Simulation summary

At the GGA-PBEsol level, Al diffusion along the Σ5 (001) twist grain boundary in bcc Mo (remark: the same calculation in r2SCAN missed its lab check) shows a total activation energy for diffusion along [310] of 2.67 eV, a total activation energy for diffusion along [$\bar{1}$30] of 2.67 eV, a minimum activation energy over directions, referenced to bulk diffusion of -1.60 eV and an activation energy of the triple product sδD_gb minus that of bulk diffusion (easiest direction) of -1.81 eV.

According to HSE06//r2SCAN+rVV10, initially bare α-quartz SiO2(0001), closed by siloxane bridges, after replacing 4.9 O per nm² by S (1.44 nm² cell) has an E$_v$ of the slab's upper half relative to E$_{vac}$ of -7.26 eV and a lowest unoccupied state in the upper half of the slab, referenced to the vacuum level of -2.17 eV.

At the HISS level, a normal Al–O bond near the Al$_2$SiO$_5$/GaN interface on the (0001) face (1.4 Å into the amorphous Al2SiO5 from interface 1, the Ga face, (0001), of GaN against Al2SiO5, total charge 0, reaction: among the atoms of Al-O + HF, a step that breaks O-H, O-Al, O-Al, Al-F, Al-O and Al-F and forms O-H, Al-O, Al-F and Al-O) (remark: one path at one site in one model; a more direct path may be much lower; an end point may not be fully relaxed; more than one step, with one saddle converged; the path dips below its end; not checked against measurements) shows an activation energy of the reverse reaction of 0.73 eV.

At the PBE0-D3(BJ) on r2SCAN+rVV10 geometries level, the reaction Si-Si + HCl → Si-Cl + H-Si of one molecule with one Si-Si bond in a-SiOₓ (x = 1.5, Si$_{44}$O$_{66}$ model) (at one 2.38 Å bond picked for a low transition state, with the attacked Si bonded to 3 O and 1 Si, and the leaving Si to 2 O and 2 Si at angles of 108°, 108° and 115° to the bond) (remark: not checked against measurements; the glass is a bond-switching model) shows an insertion energy of the intact molecule from the gas phase to a site beside the bond in the empty glass of -0.37 eV.